According to PBE+D3(BJ), a 2D sheet of In$_{6}$Se$_{5}$S [Cm] (2 layers thick) (remark: doubtful) has an electron affinity of 4.52 eV.
At the Buckingham (force field) level, the (110) facet of rutile titanium dioxide [P4$_{2}$/mnm] (film thickness 16.1 Å) shows a surface energy of 1.79 J/m2. Experimentally, TiO2 (rutile, P42/mnm) has a mean surface energy of 2.2 J/m² (anhydrous surface).
According to PW91, a Mn substitutional on Fe (Mn$_{\mathrm{Fe}}$) in cubic Laves phase HfFe$_{2}$ (25% Mn substitution) has a density of states within about 0.4 eV of the Fermi level of 0.909 states/eV per atom, a spin polarisation near the Fermi level of 14.74 %, a net spin moment of the cell of 5.867 μB and a largest spin moment on one atom of 1.822 μB.
At the LDA level, the (11-20) facet of Si$_{3}$GeSn$_{2}$ [P3m1] (6.3 Å film with H-terminated surfaces) shows an electron affinity of 3.34 eV.
At the RPBE level, a Sr substitutional on Sc (Sr$_{\mathrm{Sc}}$) in Y$_{3}$ScCu$_{4}$ [Im-3m] (1-in-4 replacement) shows a density of states within about 0.4 eV of the Fermi level of 0.752 states/eV per atom.
According to PBEsol, a neutral Si vacancy (site 1 of 2) in SnSi3O8 [Cmmm] (24-atom cell, from the pure elements) has a formation energy of 13.38 eV.
At the WC level, the (11-20) facet of GaAlNP [P3m1] (film thickness 6.9 Å) (remark: doubtful: it includes the strain energy of another functional's geometry) shows a surface energy of 0.47 J/m2.
At the PBEsol level, a neutral P monovacancy (V$_{\mathrm{P}}$) in copper selenophosphate [Pmn2$_{1}$] (32-atom cell, chemical potentials of the pure elements) shows a formation energy of 1.75 eV.